First-principles data

At the HSE06 on r2SCAN geometries level, an O atom (bonded to 1 In, 1 Ga and 1 Zn at 1.83 to 2.21 Å) in In-Ga-Zn oxide (amorphous, 2:2:1 metal atomic ratio) (quenched structure 3, no defects) (remark: such values missed their lab check; a learned potential made the glass) shows a ¹⁷O NMR quadrupolar coupling parameter C_Q of 5.93 MHz. At the HSE06 on r2SCAN geometries level, an O atom (bonded to 2 In and 1 Ga at 1.85 to 2.08 Å) in low-density amorphous InGaZnO$_4$ (5.24 g/cm³) (quenched structure 6, no defects) (remark: such values missed their lab check; a learned potential made the glass) shows a ¹⁷O NMR quadrupolar coupling parameter C_Q of 4.72 MHz. At the HSE06 on r2SCAN geometries level, an O atom (bonded to 3 In and 1 Zn at 1.97 to 2.20 Å) in In-Ga-Zn oxide (amorphous, 5:1:3 metal atomic ratio) (quenched structure 1, no defects) (remark: such values missed their lab check; a learned potential made the glass) shows a ¹⁷O NMR quadrupolar coupling parameter C_Q of 1.23 MHz. According to r²SCAN, an O atom (bonded to 4 In; 3.14 Å from the defect) at an O vacancy (charge +2; the missing O was bonded to 4 In; nearest metals In at 2.2 Å, In at 2.4 Å, In at 2.4 Å, In at 2.7 Å and In at 4.0 Å) in amorphous In2O3 (remark: such values missed their lab check; a learned potential made the glass) has a ¹⁷O NMR quadrupolar coupling parameter C_Q of 1.67 MHz and an asymmetry parameter of the nuclear quadrupole interaction of 0.27. At the HSE06 on r2SCAN geometries level, an O atom (bonded to 1 In, 1 Ga and 2 Zn at 1.87 to 2.17 Å) in In-Ga-Zn oxide (amorphous, 3:1:2 metal atomic ratio) (quenched structure 1, no defects) (remark: such values missed their lab check; a learned potential made the glass) shows a ¹⁷O NMR quadrupolar coupling parameter C_Q of -3.17 MHz. According to HSE06 on r2SCAN geometries, an O atom (bonded to 4 In; 2.88 Å from the defect) at an O vacancy holding two H (charge +2; as one H on metal and a hydroxyl; the missing O was bonded to 1 In and 2 Ga; nearest metals In at 1.8 Å, Ga at 1.8 Å, Ga at 2.7 Å, Ga at 2.9 Å and Ga at 3.5 Å) in amorphous indium gallium oxide with an atomic In:Ga ratio of 3:1 (remark: such values missed their lab check; a learned potential made the glass) has a ¹⁷O NMR quadrupolar coupling parameter C_Q of 2.61 MHz. According to HSE06 on r2SCAN geometries, an O atom (neighbours Zn at 2.00 Å (which has 4 O), Zn at 2.03 Å (4 O), Zn at 2.07 Å (4 O), In at 2.21 Å (6 O); 3.42 Å from the defect) at an O vacancy holding one H (charge +1; as H on metal; the missing O was bonded to 1 In and 3 Zn; nearest metals Zn at 1.9 Å, In at 1.9 Å, Zn at 2.1 Å, Zn at 2.6 Å and Zn at 3.3 Å) in amorphous indium zinc oxide with an atomic In:Zn ratio of 1:1 (remark: such values missed their lab check; a learned potential made the glass) has a ¹⁷O NMR quadrupolar coupling parameter C_Q of 2.90 MHz and an asymmetry parameter of the nuclear quadrupole interaction of 0.69. According to HSE06 on r2SCAN geometries, an O atom (bonded to 3 Ga; to 4 Ga without the defect; 3.96 Å from the defect) at an O vacancy holding one H (charge -1; as H on metal; the missing O was bonded to 3 Ga; nearest metals Ga at 1.1 Å, Ga at 1.6 Å, Ga at 2.5 Å, Ga at 3.1 Å and Ga at 3.4 Å) in amorphous-phase Ga$_2$O$_3$ (remark: such values missed their lab check; a learned potential made the glass; metals trap two of the electrons, and in HSE06 such forms are almost never as stable as charge +1) has a ¹⁷O NMR quadrupolar coupling parameter C_Q of 3.51 MHz. According to HSE06 on r2SCAN geometries, an O atom (bonded to 1 Ga and 3 Zn; 2.99 Å from the defect) at an O vacancy (charge 0; the missing O was bonded to 1 In, 1 Ga and 2 Zn; nearest metals Zn at 1.6 Å, In at 1.9 Å, Zn at 2.3 Å, Ga at 2.5 Å and Zn at 3.2 Å) in In-Ga-Zn oxide (amorphous, 1:1:2 metal atomic ratio) (remark: such values missed their lab check; a learned potential made the glass; it may ionize in a larger cell; includes a lasting rearrangement of the glass) has a ¹⁷O NMR quadrupolar coupling parameter C_Q of -2.53 MHz. According to LAK on r2SCAN geometries, an O atom (bonded to 1 Ga and 3 Zn; 2.71 Å from the defect) at interstitial H (charge +1; as a hydroxyl; nearest metals Zn at 2.3 Å, Zn at 2.4 Å, Ga at 2.5 Å, Zn at 2.5 Å and Zn at 2.6 Å) in amorphous Ga-Zn oxide (Ga:Zn = 1:2) (remark: such values missed their lab check; a learned potential made the glass) has a ¹⁷O NMR quadrupolar coupling parameter C_Q of 2.03 MHz. According to HSE06 on r2SCAN geometries, an O atom (bonded to 3 Ga; 3.79 Å from the defect) at an O vacancy (charge +2; the missing O was bonded to 4 Ga; nearest metals Ga at 2.1 Å, Ga at 2.1 Å, Ga at 2.1 Å, Ga at 2.2 Å and Ga at 3.3 Å) in amorphous indium gallium oxide with an atomic In:Ga ratio of 1:2 (remark: such values missed their lab check; a learned potential made the glass) has a ¹⁷O NMR quadrupolar coupling parameter C_Q of 6.17 MHz. According to HSE06 on r2SCAN geometries, an O atom (bonded to 1 In, 1 Ga and 1 Zn at 1.85 to 2.12 Å) in In-Ga-Zn oxide (amorphous, 2:1:3 metal atomic ratio) (quenched structure 1, no defects) (remark: such values missed their lab check; a learned potential made the glass) has a ¹⁷O NMR quadrupolar coupling parameter C_Q of 4.50 MHz. At the LAK on r2SCAN geometries level, an O atom (bonded to 1 In and 3 Zn at 1.94 to 2.14 Å) in In-Ga-Zn oxide (amorphous, 1:1:4 metal atomic ratio) (quenched structure 4, no defects) (remark: such values missed their lab check; a learned potential made the glass) shows a ¹⁷O NMR quadrupolar coupling parameter C_Q of 2.88 MHz. According to LAK on r2SCAN geometries, an O atom (neighbours Ga at 1.80 Å (which has 4 O), Ga at 1.82 Å (5 O), Ga at 2.26 Å (5 O); 2.73 Å from the defect) at interstitial H (charge -1; as H on metal; nearest metals Ga at 1.7 Å, Ga at 2.0 Å, Ga at 2.2 Å, Ga at 2.7 Å and Ga at 2.9 Å) in amorphous gallium zinc oxide with an atomic Ga:Zn ratio of 5:1 (remark: such values missed their lab check; a learned potential made the glass; usually not the lowest form at this charge) has a ¹⁷O NMR quadrupolar coupling parameter C_Q of 5.27 MHz and an asymmetry parameter of the nuclear quadrupole interaction of 0.40. At the r²SCAN level, an O atom (bonded to 1 In and 3 Zn; 3.31 Å from the defect) at an O vacancy holding two H (charge +2; as one H on metal and a hydroxyl; the missing O was bonded to 3 In and 1 Zn; nearest metals Zn at 2.1 Å, In at 2.1 Å, In at 2.2 Å, In at 2.7 Å and Zn at 2.8 Å) in amorphous indium zinc oxide with an atomic In:Zn ratio of 1:3 (remark: such values missed their lab check; a learned potential made the glass) shows a ¹⁷O NMR quadrupolar coupling parameter C_Q of 1.26 MHz and an asymmetry parameter of the nuclear quadrupole interaction of 0.15. According to LAK on r2SCAN geometries, an O atom (bonded to 2 In and 1 Ga; 3.37 Å from the defect) at interstitial H (charge +1; as a hydroxyl; nearest metals Zn at 2.5 Å, In at 2.7 Å, Zn at 2.8 Å, Ga at 3.0 Å and Zn at 3.0 Å) in In-Ga-Zn oxide (amorphous, 1:3:2 metal atomic ratio) (remark: such values missed their lab check; a learned potential made the glass) has a ¹⁷O NMR quadrupolar coupling parameter C_Q of 4.88 MHz. According to r²SCAN, an O atom (bonded to 1 Ga and 2 Zn; 3.00 Å from the defect) at an O vacancy holding one H (charge +1; as H on metal; the missing O was bonded to 1 Ga and 3 Zn; nearest metals Zn at 1.5 Å, Zn at 2.1 Å, Zn at 2.1 Å, Ga at 2.4 Å and Zn at 3.4 Å) in amorphous gallium zinc oxide with an atomic Ga:Zn ratio of 1:5 (remark: such values missed their lab check; a learned potential made the glass; the sign means little, as η is near 1) has a ¹⁷O NMR quadrupolar coupling parameter C_Q of -4.48 MHz and an asymmetry parameter of the nuclear quadrupole interaction of 0.93. According to HSE06 on r2SCAN geometries, an O atom (bonded to 4 In at 2.21 to 2.23 Å) in In-Ga-Zn oxide (amorphous, 10:1:1 metal atomic ratio) (quenched structure 4, no defects) (remark: such values missed their lab check; a learned potential made the glass) has a ¹⁷O NMR quadrupolar coupling parameter C_Q of 2.69 MHz. According to r²SCAN, an O atom (bonded to 2 In and 1 Ga; 2.83 Å from the defect) at an O vacancy (charge 0; the missing O was bonded to 3 Ga; nearest metals Ga at 1.5 Å, Ga at 1.6 Å, Ga at 2.2 Å, Ga at 3.5 Å and Ga at 3.9 Å) in amorphous indium gallium oxide with an atomic In:Ga ratio of 1:5 (remark: such values missed their lab check; a learned potential made the glass) has a ¹⁷O NMR quadrupolar coupling parameter C_Q of 5.69 MHz and an asymmetry parameter of the nuclear quadrupole interaction of 0.45. According to HSE06 on r2SCAN geometries, an O atom (bonded to 2 In and 2 Ga; 3.17 Å from the defect) at an O vacancy (charge 0; the missing O was bonded to 3 In and 1 Ga; nearest metals Ga at 1.8 Å, In at 1.8 Å, In at 2.2 Å, In at 2.5 Å and Ga at 3.3 Å) in amorphous indium gallium oxide with an atomic In:Ga ratio of 1:1 (remark: such values missed their lab check; a learned potential made the glass) has a ¹⁷O NMR quadrupolar coupling parameter C_Q of -1.96 MHz. According to LAK on r2SCAN geometries, an O atom (bonded to 2 In and 1 Ga; 2.96 Å from the defect) at an O vacancy holding one H (charge -1; as H on metal; the missing O was bonded to 1 In, 1 Ga and 1 Zn; nearest metals Zn at 1.8 Å, In at 1.8 Å, In at 2.8 Å, In at 2.9 Å and Ga at 3.1 Å) in In-Ga-Zn oxide (amorphous, 4:2:3 metal atomic ratio) (remark: such values missed their lab check; a learned potential made the glass; metals trap two of the electrons, and in HSE06 such forms are almost never as stable as charge +1) has a ¹⁷O NMR quadrupolar coupling parameter C_Q of 5.15 MHz. According to r2SCAN with semicore states, an O atom (bonded to 1 Ga and 3 Zn at 1.87 to 2.11 Å) in In-Ga-Zn oxide (amorphous, 1:3:6 metal atomic ratio) (quenched structure 4, no defects) (remark: such values missed their lab check; a learned potential made the glass) has a ¹⁷O NMR quadrupolar coupling parameter C_Q of -3.26 MHz. According to HSE06 on r2SCAN geometries, an O atom (bonded to 2 In and 2 Ga; 3.77 Å from the defect) at interstitial H (charge -1; as H on metal; nearest metals Zn at 1.6 Å, Ga at 1.9 Å, Zn at 2.3 Å, Ga at 2.8 Å and Ga at 3.0 Å) in In-Ga-Zn oxide (amorphous, 2:3:1 metal atomic ratio) (remark: such values missed their lab check; a learned potential made the glass; usually not the lowest form at this charge) has a ¹⁷O NMR quadrupolar coupling parameter C_Q of -2.58 MHz. At the LAK on r2SCAN geometries level, an O atom (bonded to 2 In and 2 Zn; 3.26 Å from the defect) at an O vacancy holding two H (charge 0; as two H on metals; the missing O was bonded to 2 In and 1 Ga; nearest metals Ga at 1.8 Å, In at 2.1 Å, Zn at 3.0 Å, In at 3.2 Å and Zn at 3.4 Å) in In-Ga-Zn oxide (amorphous, 5:1:6 metal atomic ratio) (remark: such values missed their lab check; a learned potential made the glass; includes a lasting rearrangement of the glass) shows a ¹⁷O NMR quadrupolar coupling parameter C_Q of 4.48 MHz.